NaLuO₂ (I4₁/amd, tetragonal) was studied in HSE06, where its volume equals 13.0 Å³/atom.